Compound, Space group, Case, Method, Result
AlGa2N2As, No. 156, "substitutional Cd on the Al site (3-fold site), 1 out of 6", HSE06, N(E) within ~0.4 eV of EF 0.060 states/eV per atom
NiMo2W3, No. 38, -, r²SCAN+rVV10, heat of formation 0.16 eV per atom